We ran HSE on neutral Seᵢ in rhombohedral LaY₄Se₅ [R-3m] (30-atom supercell, elemental reference states) (remark: doubtful: it includes the strain energy of another functional's geometry) and found that its ΔEf is 0.68 eV.
When neutral Teᵢ in trigonal SrCuTeO₆ [P312] (27-atom simulation cell) is calculated with r2SCAN+D3(BJ)-ATM, the density of electronic states g(E) within roughly 0.4 eV on either side of the Fermi level is 0.074 states/eV per atom, the spin polarisation in the vicinity of the Fermi level is -98.30 %, the total spin magnetic moment of the cell is 3 μB and the highest spin moment of any atom is 0.714 μB.
When trigonal ScNi₂B [P3₂12] is calculated with r²SCAN, the calculated E_gap (HOMO-LUMO) is 0.000 eV.
We ran HSE on the (110) surface of Y2RuNi [P4/mmm] (11.9 Å film) and found that its workfunction is 3.36 eV.
We ran GGA-PBEsol on the orthorhombic GeSi₃C₃Sn (010) surface [Amm2] (t_film = 13.8 Å) (remark: doubtful) and found that its density of electronic states g(E) within roughly 0.2 eV on either side of the Fermi level is 0.287 states/eV per atom.
We ran r2SCAN+SOC on TaRhAl2 [P4/mmm] and found that its V/N is 14.8 Å³ per atom.
When the monoclinic Ru₂CoNiGe₄ (010) surface [Cm] (t_film = 9.3 Å) is calculated with HSEsol (remark: doubtful: it includes the strain energy of another functional's geometry), the γ_surf is 2.00 J m-2.
We ran MS1 on the rhombohedral Mg₂BiN (11-20) surface [R-3m] (t_film = 9.9 Å) and found that its workfunction is 4.04 eV.
We ran GGA-PBEsol on P_C in rhombohedral Mn₂ZnC [R-3m] (sublattice concentration 1/7) (remark: doubtful) and found that its total spin magnetic moment of the cell is 26.92 μB.
We ran PBEsol+DMFT on As substituting for Cu in L12 PdCu3 [Pm-3m] (16.7% As) and found that its highest long-lived on-site d-electron moment in the paramagnetic (PM) phase is 0.013 μB and its highest instantaneous on-site magnetic moment of the d electrons is 0.653 μB.
When tetragonal MoRh₃Al₂ [P4/mmm] is calculated with GGA-PBEsol, the lowest q = 0 optical phonon frequency ν_opt (minus sign if imaginary) is 116.5 cm^-1.
We ran rVV10 on Br_S (site 2 of 3) in monoclinic Zr₂S₃Te [C2/m] (sublattice concentration 1/18) and found that its density of electronic states g(E) within roughly 0.4 eV on either side of the Fermi level is 0.307 states/eV per atom.
When a neutral Ca vacancy in CaAuAl [Pnma] (24-atom cell, from the pure elements) is calculated with GGA-PBEsol, the ΔEf is 2.53 eV.
When Se substituting for N (site 5 of 5) in In4AlN5 [R3m] (1 in 15) is calculated with GGA-PBEsol, the calculated E_gap (HOMO-LUMO) is 0.000 eV.
When an isolated sheet of monoclinic V₂MoSe₆ [C2/m] (1-layer-thick film) is calculated with LDA (remark: doubtful: the average over energy may be far from the value at the Fermi level itself, and can even change the other way), the density of electronic states g(E) within roughly 0.2 eV on either side of the Fermi level is 0.370 states/eV per atom.
We ran GGA-PBEsol on the tetragonal PbSnSe₂ (101) surface [P4/nmm] (t_film = 8.0 Å) and found that its CBM depth below vacuum is 3.61 eV.
We ran r²SCAN on In_Ge (site 3 of 3) in orthorhombic Ca₅Ge₃O [Fmmm] (sublattice concentration 1/12) and found that its substitution energy is 0.53 eV.
When Ge_O (6-fold site) in T′-lanthanum copper oxide [I4/mmm] (sublattice concentration 1/20) is calculated with GGA-PBEsol, the density of electronic states g(E) within roughly 0.4 eV on either side of the Fermi level is 0.149 states/eV per atom.
We ran GGA-PBEsol on monoclinic Zr₃Co₄Ge₄ [C2/m] (remark: doubtful: it relaxed to a cell whose proportions differ from the given one's by over 8%) and found that its density of electronic states g(E) within roughly 0.4 eV on either side of the Fermi level is 0.743 states/eV per atom.
We ran HSE12 on Ga substituting for Sn (site 5 of 7) in Ni6Sn7Bi [Pm] (1 in 14) and found that its density of electronic states g(E) within roughly 0.4 eV on either side of the Fermi level is 0.287 states/eV per atom.
We ran GGA-PBEsol on orthorhombic SnSiGe₂C₄ [I2₁2₁2₁] and found that its formation energy is 0.34 eV per atom.
We ran M05-2X on tetragonal Mg₂Cd₃HgTe₆ [P-4m2] and found that its calculated widest DOS gap near the Fermi level EF is 3.792 eV and its calculated E_gap (HOMO-LUMO) is 3.792 eV.
When Ag_Pd in tetragonal ScPdNi₂ [P4/mmm] (sublattice concentration 1/8) is calculated with EV93, the density of electronic states g(E) within roughly 0.4 eV on either side of the Fermi level is 0.843 states/eV per atom and the highest spin moment of any atom is 0.235 μB.
We ran MACE-MPA-0 (machine-learned potential) on Ba2Sb2O7 [Cmcm] and found that its K0 is 103 GPa.